According to LDA, Ge3Si5Sn2 [R3m, no. 160] (uniaxial [0001] strain of +2.4%, laterally clamped) has a density of states within about 0.2 eV of the Fermi energy of 0.044 states/eV per atom, a strain energy of 6.352 meV per atom and a uniaxial stress σ (positive in tension) of 3.656 GPa.